Calculated properties

When missing oxygen atom in a low-density amorphous InGaZnO$_4$ network of 4.75 g/cm³ (number of atoms: 168, sample index: 1) is calculated with DD-PBE0 + transition-state theory with r2SCAN prefactors (remark: a learned potential made the glass; not checked against measurements), the log10 D (cm²/s) at 100 °C, q = +2 is -23.1, the log10 D (cm²/s) at 200 °C, q = +2 is -18.5, the log10 D (cm²/s) at 300 °C, q = +2 is -15.6 and the log10 D (cm²/s) at 400 °C, q = +2 is -13.5.